Simulation summary

Calculations on Si_Al near the a-Al2O3/a-SiO2 interface (a-Al2O3 side, 4.9 Å from interface 2, site with 5 O nearest neighbors) with TASK (remark: one site in one model; shallow levels aren't counted; includes a wider rearrangement of the stack) yield a stable charge state q at EF = EV (amorphous Al2O3) of 1 e and a most stable charge state when EF lies at the CBM of a-Al2O3 of -1 e.